DFT results

- polycrystalline C11b MoSi2 interconnect line with a 1 nm nonconducting liner, trench twice as deep as wide, 295 K, diffuse walls, grain length a third of the conductor's width: PBEsol + a Boltzmann-Landauer line model (remark: not checked against measurements; some of the line model's inputs missed their lab checks; the grain boundaries' resistance may depend on the cell; the grain boundaries' resistance may not be converged) R/L at 12 nm trench width 34600 Ω/μm
- polycrystalline hcp Ru interconnect line with a 0.5 nm nonconducting liner, trench twice as deep as wide, 295 K, diffuse walls, grains as long as the conductor is wide: PBEsol + a Boltzmann-Landauer line model (remark: not checked against measurements; some of the line model's inputs missed their lab checks; the grain boundaries' resistance may not be converged) R/L at 8 nm trench width 1960 Ω/μm, R/L at 10 nm trench width 1020 Ω/μm, R/L at 15 nm trench width 330 Ω/μm, R/L at 20 nm trench width 154 Ω/μm, R/L at 50 nm trench width 16.7 Ω/μm